1. MeCHO adsorbed on bare Cu(111), coverage 1.14 per nm², intact: r2SCAN+rVV10 net Bader charge on the adsorbate 0.00 e, work function change on adsorption -1.37 eV
2. gaseous WMe6⁻, doublet, anion of: hexamethyltungsten: ωB97X-D3(BJ) W-C distance (center to ligand) 2.190 Å, smallest C-W-C angle 79 degrees, largest C-W-C angle 137 degrees
3. the reaction CHNH* → CH* + NH* on Pt(111): rev-vdW-DF2 C-N distance in the transition state (breaking bond) 1.76 Å, magnitude of the transition state's imaginary frequency (rigid slab) 389 cm-1, net Bader charge on the adsorbate in the transition state -0.42 e, zero-point correction to the forward barrier -0.08 eV
4. Br⁻ production by DEA to gas-phase InClBr2 with InClBr as the neutral fragment: CCSD(T)//ωB97X-D3(BJ) (remark: not checked against measurements) thermochemical threshold energy at 0 K -0.10 eV
5. amorphous Al2O3 with 7.2 OH per 100 Å² of surface, reaction O-H* + Mo(PhEt)2 → O-Mo(PhEt)(PhEt·H)* (Mo(PhEt)2 = bis(ethylbenzene)molybdenum) at a full inhibitor layer of acetylacetone (enol) (bound by Hacac + OH* → C5H7O2* + H2O; 3.6 per nm²), less one molecule per cell,, 1.11 nm² cell: r2SCAN+rVV10 (remark: an unconfirmed saddle; one patch of a glass that a learned potential made; the slab has a lower form) Bader charge of the reacting O atom at the transition state -1.40 e, Bader charge of the reacting H atom at the transition state 0.32 e, Bader charge of the reacting Mo atom at the transition state 1.43 e, Bader charge of the reacting C atom at the transition state -0.29 e
6. Al(C2H5)2I adsorbed on Al-terminated Al3Ti(110): rev-vdW-DF2 (remark: some starts fell apart, so it may be short-lived) zero-point energy change on adsorption -0.01 eV, net Bader charge on the adsorbate -0.61 e, work function change on adsorption (one adsorbate per 1.4 nm²) 0.24 eV, highest harmonic wavenumber of the adsorbate 2997 cm-1
7. gas-phase ligand exchange Pt(MeCp)(CH3)3 + SiH2Cl2 → PtH(MeCp)(CH3)2 + SiHCl2CH3: transition-state theory with Eckart tunneling on ωB97M-V//ωB97X-D3(BJ) (remark: not checked against measurements; part of the path wasn't followed, so the barrier may be higher) log10 of the reaction probability per collision (100 °C, high-pressure limit) -28.0, log10 of the reaction probability per collision (200 °C, high-pressure limit) -23.6, log10 of the reaction probability per collision (300 °C, high-pressure limit) -20.6, log10 of the reaction probability per collision (400 °C, high-pressure limit) -18.5
8. wurtzite AlN with Y on 16.7% of the cation sites, (0001) film at 0% biaxial strain, one quasi-random Al40Y8N48 cell, single domain: LDA (remark: not checked against measurements) piezoelectric constant e33 1.98 C/m², piezoelectric constant e31 -0.81 C/m², piezoelectric constant e15 -0.43 C/m², piezoelectric constant e31,f of a clamped film -1.69 C/m²